BeCdGe2As4 in I-4 by r²SCAN => crystal density 5.231 g cm⁻³, mean nearest-neighbour distance 2.375 angstrom, unit cell dimension a 5.664 angstrom, lattice constant c 11.21 angstrom, mean Ge-site bond distance (CN = 4) 2.451 angstrom